gas-phase protolysis Sc(N(CH3)2)3 + HCl → Sc(N(CH3)2)2Cl + HN(CH3)2 by PBE0-D3(BJ)//ωB97X-D3(BJ) (remark: the same calculation in ωB97M-V missed its lab check on transition metals' reaction enthalpies) -> enthalpy of reaction at 298 K -129.5 kJ mol⁻¹
hafnium disilicide (No. 63), 0.2 at.% excess Si by RPBE + dilute-defect thermodynamics (remark: the same calculation in r2SCAN missed its lab check on diffusion in compounds; a lower path may exist) -> Q_eff (E_f + Em) for diffusion via Hf vacancies, ∥ a, 300 °C 5.33 eV, apparent a-axis diffusion activation energy at 300 °C, Si antisite–vacancy complex mechanism, formation plus migration 3.79 eV, total effective activation energy along a for diffusion by vacancy pairs (divacancies) at 300 °C, formation plus migration 3.34 eV, total effective diffusion barrier (formation + migration) for Hf_i along [100] at 300 °C 7.58 eV